Calculated properties

Q: What does r²SCAN give for TbHg [Pm-3m, No. 221] (remark: metallic, and in good metals electrons carry most of the heat)?
A: The electronic thermal conductivity LσT at 300 K (Wiedemann–Franz) is 16 W/mK, the B/G ratio is 2.65, the vl is 3.08 km/s, the transverse acoustic velocity is 1.54 km/s, the average acoustic velocity is 1.73 km/s, the Debye temp. is 175 K and the κL,min is 0.40 W/mK.

Q: What does r²SCAN give for YRuCu [Imma, No. 74] (remark: metallic, and in good metals electrons carry most of the heat)?
A: The electronic thermal conductivity LσT at 300 K (Wiedemann–Franz) is 29 W/mK, the B/G ratio is 2.90, the vl is 4.92 km/s, the transverse acoustic velocity is 2.39 km/s, the average acoustic velocity is 2.69 km/s, the Debye temp. is 312 K and the κL,min is 0.82 W/mK.

Q: What does r²SCAN give for V7Si [I4/mmm] (remark: metallic, and in good metals electrons carry most of the heat)?
A: The electronic thermal conductivity LσT at 300 K (Wiedemann–Franz) is 8.7 W/mK, the B/G ratio is 3.57, the vl is 6.68 km/s, the transverse acoustic velocity is 3.01 km/s, the average acoustic velocity is 3.40 km/s, the Debye temp. is 429 K and the κL,min is 1.3 W/mK.

Task: estimate the r²SCAN result for C15 Laves phase BaPt2 (remark: metallic, and in good metals electrons carry most of the heat).
Answer: electronic thermal conductivity LσT at 300 K (Wiedemann–Franz) 25 W/mK, B/G ratio 2.83, vl 3.52 km/s, transverse acoustic velocity 1.73 km/s, average acoustic velocity 1.94 km/s, Debye temp. 209 K and κL,min 0.51 W/mK

Q: What does r²SCAN give for half-Heusler MgCuSb [F-43m, No. 216] (remark: metallic, and in good metals electrons carry most of the heat)?
A: The electronic thermal conductivity LσT at 300 K (Wiedemann–Franz) is 28 W/mK, the B/G ratio is 1.72, the vl is 4.77 km/s, the transverse acoustic velocity is 2.73 km/s, the average acoustic velocity is 3.04 km/s, the Debye temp. is 334 K and the κL,min is 0.78 W/mK.

Q: What does r²SCAN give for CaRu2SiP [I4mm, No. 107] (remark: metallic, and in good metals electrons carry most of the heat)?
A: The electronic thermal conductivity LσT at 300 K (Wiedemann–Franz) is 27 W/mK, the B/G ratio is 1.53, the vl is 6.25 km/s, the transverse acoustic velocity is 3.69 km/s, the average acoustic velocity is 4.09 km/s, the Debye temp. is 480 K and the κL,min is 1.2 W/mK.

Task: estimate the r²SCAN result for Hf4ZnP [I422, No. 97] (remark: metallic, and in good metals electrons carry most of the heat).
Answer: Wiedemann–Franz estimate of the electron thermal conductivity in PBEsol at 300 K 14 W/mK, B/G ratio 1.67, vl 4.51 km/s, transverse acoustic velocity 2.60 km/s, average acoustic velocity 2.89 km/s, Debye temp. 326 K and κL,min 0.77 W/mK

Task: estimate the r²SCAN result for Heusler MgNi2Sn (remark: metallic, and in good metals electrons carry most of the heat).
Answer: electronic thermal conductivity LσT at 300 K (Wiedemann–Franz) 86 W/mK, B/G ratio 2.37, vl 5.17 km/s, transverse acoustic velocity 2.68 km/s, average acoustic velocity 3.00 km/s, Debye temp. 369 K and κL,min 1.0 W/mK

Q: What does r²SCAN give for LaRhGe [I41md] (remark: metallic, and in good metals electrons carry most of the heat)?
A: The electronic thermal conductivity LσT at 300 K (Wiedemann–Franz) is 4.4 W/mK, the B/G ratio is 4.55, the vl is 4.15 km/s, the transverse acoustic velocity is 1.71 km/s, the average acoustic velocity is 1.94 km/s, the Debye temp. is 204 K and the κL,min is 0.53 W/mK.

Q: What does r²SCAN give for BaRuRhP2 [I-4m2] (remark: metallic, and in good metals electrons carry most of the heat)?
A: The electronic thermal conductivity LσT at 300 K (Wiedemann–Franz) is 28 W/mK, the B/G ratio is 1.82, the vl is 5.09 km/s, the transverse acoustic velocity is 2.87 km/s, the average acoustic velocity is 3.19 km/s, the Debye temp. is 350 K and the κL,min is 0.82 W/mK.

Q: What does r²SCAN give for NiRuAl2 [P4/mmm, No. 123] (remark: metallic, and in good metals electrons carry most of the heat)?
A: The Wiedemann–Franz estimate of the electron thermal conductivity in PBEsol at 300 K is 170 W/mK, the B/G ratio is 1.69, the vl is 7.01 km/s, the transverse acoustic velocity is 4.03 km/s, the average acoustic velocity is 4.47 km/s, the Debye temp. is 573 K and the κL,min is 1.5 W/mK.

Q: What does r²SCAN give for Hf5Ga2C3 [R-3m] (remark: metallic, and in good metals electrons carry most of the heat)?
A: The electronic thermal conductivity LσT at 300 K (Wiedemann–Franz) is 35 W/mK, the B/G ratio is 1.33, the vl is 5.32 km/s, the transverse acoustic velocity is 3.26 km/s, the average acoustic velocity is 3.60 km/s, the Debye temp. is 430 K and the κL,min is 1.1 W/mK.

Q: What does r²SCAN give for TaRhPtZn [I-4m2, No. 119] (remark: metallic, and in good metals electrons carry most of the heat)?
A: The electronic thermal conductivity LσT at 300 K (Wiedemann–Franz) is 29 W/mK, the B/G ratio is 2.81, the vl is 4.84 km/s, the transverse acoustic velocity is 2.38 km/s, the average acoustic velocity is 2.67 km/s, the Debye temp. is 323 K and the κL,min is 0.88 W/mK.

Q: What does r²SCAN give for Y3Rh3Ga8 [Immm, No. 71] (remark: metallic, and in good metals electrons carry most of the heat)?
A: The electronic thermal conductivity LσT at 300 K (Wiedemann–Franz) is 12 W/mK, the B/G ratio is 1.87, the vl is 4.88 km/s, the transverse acoustic velocity is 2.73 km/s, the average acoustic velocity is 3.04 km/s, the Debye temp. is 346 K and the κL,min is 0.84 W/mK.

Q: What does r²SCAN give for Ti3Zn2Al [P4/mmm, No. 123] (remark: metallic, and in good metals electrons carry most of the heat)?
A: The electronic thermal conductivity LσT at 300 K (Wiedemann–Franz) is 24 W/mK, the B/G ratio is 1.60, the vl is 6.31 km/s, the transverse acoustic velocity is 3.69 km/s, the average acoustic velocity is 4.09 km/s, the Debye temp. is 487 K and the κL,min is 1.2 W/mK.

Task: estimate the r²SCAN result for Ca2PtIn8 [P4/mmm, No. 123] (remark: metallic, and in good metals electrons carry most of the heat).
Answer: electronic thermal conductivity LσT at 300 K (Wiedemann–Franz) 34 W/mK, B/G ratio 2.00, vl 3.50 km/s, transverse acoustic velocity 1.92 km/s, average acoustic velocity 2.14 km/s, Debye temp. 220 K and κL,min 0.49 W/mK